Simulation summary

Y₂Pt₄ZnGa₃ (P4̄m2, no. 115) (-2.4% uniaxial deformation along [110]) was studied in PBEsol, where its density of states within about 0.2 eV of the Fermi level equals 0.427 states/eV per atom, its energy relative to the unstrained cell equals 4.609 meV/atom and its uniaxial stress, positive in tension equals -3.496 GPa.
Within BLYP, Fe₅Hg (Cmmm, no. 65) is found to have a density of states within about 0.2 eV of the Fermi level of 0.787 states/eV per atom, a spin polarisation near the Fermi level of -32.17 % and a largest spin moment on one atom of 2.473 μB.
Within PBEsol, EuOBr (R-3m) is found to have a density of states within about 0.2 eV of the Fermi level of 1.953 states/eV per atom, a spin polarisation near the Fermi level of 100 % and a largest spin moment on one atom of 6.072 μB.
epsilon-dititanium nitride (uniaxial [001] strain of -4.5%, laterally clamped) was studied in vdW-DF-cx, where its density of states within about 0.2 eV of the Fermi level equals 0.464 states/eV per atom.
Ti₂AlC (R3m, no. 160) (same cell size and shape as Ti₂GaC) was studied in PBEsol, where its density of states within about 0.2 eV of the Fermi level equals 0.330 states/eV per atom and its mean Fermi velocity equals 4.271 10⁵ m/s.
Zr₆FeBi₂ (P6̄2m, no. 189) was studied in r²SCAN-L, where its density of states within about 0.2 eV of the Fermi level equals 0.982 states/eV per atom.
MgPd₃ (Pmmn, no. 59) was studied in WC, where its density of states within about 0.2 eV of the Fermi level equals 0.781 states/eV per atom.
Within r²SCAN+SOC, W₂Ru₅ (R3̄m, no. 166) is found to have a density of states within about 0.2 eV of the Fermi level of 1.097 states/eV per atom.
W₃S₂ (I4/mmm, no. 139) (same cell size and shape as Nb₃S₂) was studied in rVV10, where its density of states within about 0.2 eV of the Fermi level equals 1.004 states/eV per atom.
Within PBEsol+SOC, Cd₃PdGa₃Sn₂ (P6̄2m, no. 189) (remark: doubtful) is found to have a density of states within about 0.2 eV of the Fermi level of 0.386 states/eV per atom.
Within r²SCAN, Ta₂Nb₂C₅ (Cm, no. 8) (+2.4% biaxial strain parallel to (001)) is found to have a density of states within about 0.2 eV of the Fermi level of 0.366 states/eV per atom, an energy relative to the unstrained cell of 22.69 meV/atom and a mean in-plane stress, positive in tension of 12.06 GPa.
Within r²SCAN, Ni3Sn4 (C2/m) (+4.5% shear strain between [001] and [010]) is found to have a density of states within about 0.2 eV of the Fermi level of 0.387 states/eV per atom, an energy relative to the unstrained cell of 6.937 meV/atom and a shear stress of 2.801 GPa.
Within rSCAN, ZnGeSb₂ (R3m, no. 160) is found to have a density of states within about 0.2 eV of the Fermi level of 0.185 states/eV per atom and a mean Fermi velocity of 5.025 10⁵ m/s.
Ca₂YPt₂PdGa₃ (Amm2, no. 38) (at 3 gigapascals) was studied in rVV10, where its density of states within about 0.2 eV of the Fermi level equals 0.552 states/eV per atom.
Within PBEsol, Mn7Os (I4/mmm) is found to have a density of states within about 0.2 eV of the Fermi level of 1.292 states/eV per atom, a spin polarisation near the Fermi level of -2.07 % and a largest spin moment on one atom of 1.791 μB.
Ge₂HgS₂Te (P3̄m1, no. 164) (at 3 gigapascals) was studied in LDA (VWN), where its density of states within about 0.2 eV of the Fermi level equals 0.208 states/eV per atom.